Computed values

Cd3Zn4Al4Se12 in No. 1, neutral V(Cd) center, Cd-rich regime by r²SCAN -> energy of formation 0.88 eV
Na2SrV4O12 in P4/nbm, neutral Sr vacancy, Sr-rich by r²SCAN -> energy of formation 12.85 eV
MgVO2 in No. 166, neutral v(Mg) center, Mg-rich regime by r²SCAN -> energy of formation 1.68 eV
YbSiN2 in No. 122, neutral V(N) center, N-rich regime by r²SCAN -> energy of formation 4.41 eV